DFT results

PBEsol gives a S-for-O substitution (S_{O}) (site 3 of 3) in O6Si2Zr (C2/c) (substitution level 1/24) a substitution energy of 4.05 eV.
mBEEF gives GaNb6Ti (Amm2) a density of states within about 0.4 eV of the Fermi level of 1.017 states/eV per atom.
PBEsol gives La3Au3Al5Ga (Cm) a formation energy of -0.61 eV per atom.
r²SCAN predicts that Au substituting for Cu in Y2Rh3Cu (R-3m) (1 in 4) has a density of states within about 0.4 eV of the Fermi level of 0.701 states/eV per atom.
HSE06 gives BaBi4CaMg2 (Imma) (remark: doubtful: it includes the strain energy of another functional's geometry) an energy of mixing from BaMgBi2 and CaMgBi2 in the P4/nmm structure of -3.163 meV/atom.
HSE06 predicts that AlAuTa2 (P4/mmm) has a density of states within about 0.2 eV of the Fermi level of 0.403 states/eV per atom and a mean Fermi velocity of 5.532 10⁵ m/s.
HSE12 predicts that an Al-for-Ge substitution (Al_{Ge}) in Ag2FeGeSe4 (Pm) (substitution level 1/4) has a calculated widest gap near the Fermi level of 1.659 eV.
TASK predicts that Ca2Au8Sn (P-1) has a density of states within about 0.4 eV of the Fermi level of 0.297 states/eV per atom.
HISS+SOC predicts that the (11-20) surface of As2B4PSb (R3m) (6.8 Å thick) has a calculated smallest direct gap of 1.764 eV.
PBEsol gives a neutral Zn-on-Cu antisite defect (Zn_{Cu}) (site 1 of 3) in Cu2Sc3Zn (P-3m1) (36-site supercell) a density of states within about 0.4 eV of the Fermi level of 0.895 states/eV per atom.
MS-PBEl predicts that Ag6Hf3TiZr2 (Cmm2) has a formation energy of -0.15 eV per atom.
r²SCAN gives CoRu3Si5W (P4mm) a volume of 12.3 Å³ per atom.
PBEsol+DMFT predicts that Co3IrSi2 (Pmc21) has a largest lasting moment of a d shell in the paramagnet of 0.415 μB and a largest instantaneous moment of a d shell of 1.444 μB.
PBEsol+DMFT gives Mn substituting for Mg (14-fold site) in Mg4Au5Cu (P4/mmm) (25% Mn) a largest lasting moment of a d shell in the paramagnet of 3.887 μB and a largest instantaneous moment of a d shell of 3.971 μB.
HSE06 gives Be3Ge2Li6Si (Imm2) a formation energy of -0.23 eV per atom.
revTPSS predicts that a Mn-for-Ge substitution (Mn_{Ge}) (site 2 of 3) in wollastonite-type CaGeO3 (substitution level 1/6) (remark: doubtful: it includes the strain energy of another functional's geometry) has a substitution energy of 1.09 eV.
r²SCAN gives a neutral Mg-on-Pd antisite in Mg10LaPd2 (P-1) (26-atom cell) a mean outward shift of the defect site's first shell of neighbours of 0.104 Å and a largest shift of a host atom of 0.192 Å.
r2SCAN+D3(BJ)+SOC predicts that the (100) surface of AgAuCaPd (I-4m2) (8.3 Å thick) has a work function of 3.34 eV.
PBEsol predicts that the (010) surface of AlLaLu2O6 (Pmn21) (11.1 Å thick) has an electron affinity of 1.78 eV.
r2SCAN+rVV10 predicts that Ca4YSe5 (I4/m) has a density of states within about 0.2 eV of the Fermi level of 0.235 states/eV per atom.
PBEsol predicts that a neutral Te-site vacancy (V_{Te}) in LiLuTe2 (P-3m1) (36-atom cell, chemical potentials of the pure elements) has a formation energy of 3.71 eV.
r²SCAN gives Cu substituting for Au (site 3 of 3) in Ca2Au4Ga3Sn (C222) (1 in 12) a substitution energy of 0.60 eV.
r²SCAN gives AgPbAsS3 (P21/c) a formation energy of -0.36 eV per atom.
optPBE-vdW gives substitutional Ga (Ga_{In}) in body-centered tetragonal In (substitution level 1/32) a substitution energy of 0.12 eV.